compound; system; functional; remark; result
gaseous Ni(O)H⁺; triplet, rearranged, cation of: hydridooxonickel; ωB97X-D3(BJ); -; zero-point energy 0.319 eV
clean cobalt (0001) surface; "reaction Ru(tmm)(CO)3 → Ru(tmm)(CO)2* + CO* (Ru(tmm)(CO)3 = tricarbonyl(trimethylenemethane)ruthenium) at a full inhibitor layer of aniline (bound by aniline → C6H6N* + ½ H2; 2.0 per nm²), 1.47 nm² slab cell, gas phase at 10 Pa"; transition-state theory on r2SCAN+rVV10; "not checked against measurements; from a constrained structure, not a true saddle; the inhibitors move aside, over an unknown barrier; the top may be a constrained point on the way into the layer; with estimated vibrations"; "log10 of the pre-exponential factor for the reaction from the adsorbed state in s⁻¹ at 250 °C 12.1; log10 of the first-order rate constant for reaction of the adsorbed species, in s⁻¹, at 250 °C 4.9"